DFT results

amorphous In-Ga oxide (In:Ga = 2:1), O atom (bonded to 4 In; 2.60 Å from the defect) at an O vacancy holding two H (charge +2; as one H on metal and a hydroxyl; the missing O was bonded to 4 In; nearest metals In at 2.1 Å, In at 2.2 Å, In at 2.5 Å, In at 2.6 Å and Ga at 3.6 Å); LAK on r²SCAN geometries (remark: such values missed their lab check; a learned potential made the glass); quadrupole coupling C_Q of ¹⁷O: 3.58 MHz
amorphous Ga2O3, O atom (bonded to 3 Ga; 3.12 Å from the defect) at an O vacancy (charge 0; the missing O was bonded to 3 Ga; nearest metals Ga at 1.5 Å, Ga at 1.6 Å, Ga at 2.1 Å, Ga at 3.2 Å and Ga at 3.4 Å); HSE06 on r²SCAN geometries (remark: such values missed their lab check; a learned potential made the glass); quadrupole coupling C_Q of ¹⁷O: 5.18 MHz
InGaZnO4 in the amorphous phase, O atom (bonded to 2 In and 2 Ga; to 2 In and 1 Ga without the defect; 2.93 Å from the defect) at an O vacancy with one H 2.6 Å away (charge -1; as H on metal; the missing O was bonded to 1 In, 1 Ga and 1 Zn; the metals nearest to the vacant site are In at 1.5 Å, Ga at 1.6 Å, Ga at 2.6 Å, Ga at 3.5 Å and Ga at 3.6 Å); r2SCAN (remark: such values missed their lab check; a learned potential made the glass; the structure isn't a minimum in HSE06; metals trap two of the electrons, and in HSE06 such forms are almost never as stable as charge +1); quadrupole coupling C_Q of ¹⁷O: 3.22 MHz; field-gradient asymmetry η: 0.09
amorphous indium-zinc oxide (1:5 In:Zn), O atom (bonded to 4 Zn; 3.71 Å from the defect) at an O vacancy (charge +2; the missing O was bonded to 2 In and 2 Zn; nearest metals Zn at 2.0 Å, In at 2.4 Å, Zn at 2.6 Å, In at 2.9 Å and Zn at 3.3 Å); LAK on r²SCAN geometries (remark: such values missed their lab check; a learned potential made the glass); quadrupole coupling C_Q of ¹⁷O: -2.26 MHz
amorphous gallium-zinc oxide (1:1 Ga:Zn), O atom (bonded to 3 Ga at 1.88 to 1.97 Å), pristine structure from quench run 5; r2SCAN (remark: such values missed their lab check; a learned potential made the glass); quadrupole coupling C_Q of ¹⁷O: 5.87 MHz; field-gradient asymmetry η: 0.22
a-In–Ga–Zn–O with cation ratio In:Ga:Zn = 1:2:1, O atom (bonded to 1 In, 2 Ga and 1 Zn; 3.20 Å from the defect) at interstitial H (charge +1; as a hydroxyl; nearest metals Zn at 2.2 Å, Zn at 2.6 Å, Ga at 2.7 Å, Ga at 2.8 Å and In at 2.9 Å); LAK on r²SCAN geometries (remark: such values missed their lab check; a learned potential made the glass); quadrupole coupling C_Q of ¹⁷O: -1.93 MHz
amorphous Ga-Zn oxide (Ga:Zn = 1:5), O atom (bonded to 4 Zn; 3.32 Å from the defect) at an O vacancy (charge +2; the missing O was bonded to 1 Ga and 3 Zn; nearest metals Zn at 1.8 Å, Zn at 2.1 Å, Zn at 2.3 Å, Ga at 2.5 Å and Zn at 3.2 Å); LAK on r²SCAN geometries (remark: such values missed their lab check; a learned potential made the glass); quadrupole coupling C_Q of ¹⁷O: -1.52 MHz
amorphous In-Ga-Zn oxide (In:Ga:Zn = 1:4:1), O atom (bonded to 1 In and 2 Ga; 2.51 Å from the defect) at an O vacancy holding two H (charge +2; as one H on metal and a hydroxyl; the missing O was bonded to 2 Ga and 1 Zn; nearest metals Ga at 1.8 Å, Ga at 1.9 Å, Zn at 2.6 Å, Ga at 2.9 Å and Ga at 3.7 Å); LAK on r²SCAN geometries (remark: such values missed their lab check; a learned potential made the glass); quadrupole coupling C_Q of ¹⁷O: 5.21 MHz
amorphous indium-zinc oxide (2:1 In:Zn), O atom (bonded to 3 In and 1 Zn; 3.46 Å from the defect) at an O vacancy with one H 3.3 Å away (charge -1; as H on metal; the missing O was bonded to 3 In and 1 Zn; the metals nearest to the vacant site are In at 1.8 Å, In at 1.9 Å, In at 2.0 Å, In at 3.4 Å and In at 3.5 Å); LAK on r²SCAN geometries (remark: such values missed their lab check; a learned potential made the glass; metals trap two of the electrons, and in HSE06 such forms are almost never as stable as charge +1); quadrupole coupling C_Q of ¹⁷O: 2.18 MHz
a-In–Ga–Zn–O with cation ratio In:Ga:Zn = 1:1:2, O atom (bonded to 2 In and 1 Zn at 1.91 to 2.05 Å), pristine structure from quench run 8; HSE06 on r²SCAN geometries (remark: such values missed their lab check; a learned potential made the glass); quadrupole coupling C_Q of ¹⁷O: 5.84 MHz
a-In–Ga–Zn–O with cation ratio In:Ga:Zn = 10:1:1, O atom (bonded to 2 In and 1 Zn; 3.93 Å from the defect) at an O vacancy holding one H (charge -1; as H on metal; the missing O was bonded to 4 In; nearest metals In at 2.0 Å, In at 2.5 Å, In at 2.5 Å, Ga at 2.7 Å and In at 3.2 Å); r2SCAN (remark: such values missed their lab check; a learned potential made the glass; it may ionize in a larger cell; metals trap two of the electrons, and in HSE06 such forms are almost never as stable as charge +1; includes a lasting rearrangement of the glass); quadrupole coupling C_Q of ¹⁷O: 2.69 MHz; field-gradient asymmetry η: 0.24
a-In–Ga–Zn–O with cation ratio In:Ga:Zn = 3:1:1, O atom (bonded to 2 In, 1 Ga and 1 Zn; 2.95 Å from the defect) at interstitial H (charge -1; as H on metal; nearest metals Zn at 1.6 Å, In at 2.0 Å, In at 2.7 Å, Ga at 3.1 Å and In at 3.4 Å); r2SCAN (remark: such values missed their lab check; a learned potential made the glass; usually not the lowest form at this charge); quadrupole coupling C_Q of ¹⁷O: 1.69 MHz; field-gradient asymmetry η: 0.84